Simulation summary

| Compound | Space group | System | Functional | Remark | Result | experimental value |
|---|---|---|---|---|---|---|
| europium palladium germanide (EuPdGe3) | I4mm, no. 107 | (100) surface, 8.9 Å thick film | HSE06 | - | calculated band-gap energy 0.00 eV | - |
| calcium hafnium tin nitride (Ca3HfSn2N6) | C2/m, no. 12 | - | r2SCAN | - | calculated band-gap energy 2.06 eV | - |
| Mo13Ti13Si2C24 | P1, no. 1 | pair in the far arrangement | r2SCAN | doubtful: the cells may differ in a second way, such as a distortion that only some of them made, so their differences needn't come from the stated change | density of states N(E) averaged over approximately EF ± 0.4 eV 0.112 states/eV per atom | - |
| AsS | P212121 | neutral As interstitial, 32-atom cell | HISS | doubtful | calculated largest gap near EF 1.349 eV | undoped AsS (realgar, P21/c): band gap = 2.5 eV |